Simulation summary

- surface reaction MoBr$_2$_ad → MoBr_ad + Br_ad on Si-terminated MoSi$_2$(112) (tetragonal phase) in the presence of 12.1 coadsorbed O per nm², 1.24 nm² of surface per periodic cell: RPBE//rev-vdW-DF2 (remark: the layer has a lower arrangement that the search missed; the saddle has no imaginary mode on a rigid slab; the surface itself rearranges; may include a further rebuilding of the surface) E$_{TS}$(covered) − E$_{TS}$(clean), both relative to the gas phase 2.82 eV
- reaction (CH3)2NNH2* → N(CH3)2* + NH2* on Ru(0001) precovered with 1.9 (EtCp) per nm², 1.59 nm² of surface per periodic cell: optB88-vdW//rev-vdW-DF2 (remark: the same calculation in rev-vdW-DF2 missed its lab check on clean surfaces' barriers; the clean surface's cell may differ in width) E$_{TS}$(covered) − E$_{TS}$(clean), both relative to the gas phase 0.49 eV